{"formula": "InNb₅", "sg": "P6̄2m, #189", "xc": "hybrid DFT (HSE06)", "E_form [eV/atom]": 0.20}
{"formula": "AlIn₂P₃", "sg": "P3m1, #156", "xc": "hybrid DFT (HSE06)", "remark": "doubtful: it includes the strain energy of another functional's geometry", "E_form [eV/atom]": -0.43}